Computed values

[HLE16] rhombohedral BaB2GeO6 (R-3): mean electron mass = 1.26 m_e
[DFT (PBEsol)] MgZn3Se2Te2 (P3m1): mean electron mass = 0.09 m_e
[DFT (PBEsol)] ScCdAlO4 (R3m): mean electron mass = 0.44 m_e
[DFT (r2SCAN)] FrCsTiCl6 (F-43m): mean electron mass = 3.13 m_e
[SG4] tetragonal Ag3NaBr3I (P4/mmm): mean electron mass = 0.19 m_e
[SG4] cubic HfRbCsCl6 (F-43m) (remark: doubtful): mean electron mass = 1.95 m_e
[hybrid DFT (HSE06)] rhombohedral Zr3Si4C7 (R3m): mean electron mass = 0.56 m_e
[r2SCAN+rVV10] trigonal TiSnS2Se2 (P3m1) (remark: doubtful: the gap is so narrow that the bands may be inverted): mean electron mass = 1.03 m_e
[DFT (r2SCAN)] trigonal MgCd3STe3 (P3m1): mean electron mass = 0.16 m_e
[PBEsol+D3(BJ)] monoclinic Cd2ZnMgTeSe3 (Cm): mean electron mass = 0.09 m_e
[MGGAC] tetragonal lithium indate (I-42d): mean electron mass = 0.36 m_e
[BEEF-vdW] monoclinic SnCuYSeS2 (Cc) (remark: doubtful): mean electron mass = 0.86 m_e
[rVV10] monoclinic ordered SiTe0.5S1.5 (Cm): mean electron mass = 0.76 m_e
[DFT (LDA)] monoclinic CuAuK2Te2 (C2/m): mean electron mass = 0.29 m_e
[DFT (PBEsol)] hexagonal sodium zinc antimonide (P63/mmc): mean electron mass = 0.07 m_e
[DFT (PBEsol)] GaAl3BP5 (R3m): mean electron mass = 0.24 m_e
[DFT (PBEsol)] tetragonal La2SrSe2F4 (I4/mmm): mean electron mass = 0.51 m_e
[r2SCAN+SOC] rhombohedral SnCdS3 (R-3): mean electron mass = 0.11 m_e
[vdW-DF3-opt1] monoclinic Sn2Zn2S3Se (Cm): mean electron mass = 0.63 m_e
[N12] monoclinic GaPS2Se2 (C2): mean electron mass = 0.89 m_e
[DFT (r2SCAN)] rhombohedral AlInZn3Se5S (R3): mean electron mass = 0.18 m_e
[hybrid DFT (HSE06)] tetragonal CdRb2F2I2 (I4/mmm): mean electron mass = 0.41 m_e
[DFT (r2SCAN)] orthorhombic B4PAsSb2 (Pmm2): mean electron mass = 0.33 m_e
[DFT (PBEsol)] tetragonal CaRb2Br2I2 (I4/mmm): mean electron mass = 0.32 m_e
[DFT (LDA)] rhombohedral Zn4SSeTe2 (R3m): mean electron mass = 0.10 m_e
[mBJ] NaIn2GaI4 (P2/m): mean electron mass = 0.33 m_e
[DFT (r2SCAN)] cubic HgCsRbTe (F-43m): mean electron mass = 0.35 m_e
[DFT (PBEsol)] monoclinic CuYSe2 (P2/m): mean electron mass = 0.26 m_e
[TASK] hexagonal ZnCdCs2P2 (P-6m2): mean electron mass = 0.14 m_e
[revTPSS] NbFeP (F-43m): mean electron mass = 0.28 m_e
[WC] trigonal MgCa2S3 (P-3m1): mean electron mass = 0.44 m_e
[DFT (r2SCAN)] rhombohedral Li4BaAs2 (R-3m): mean electron mass = 0.44 m_e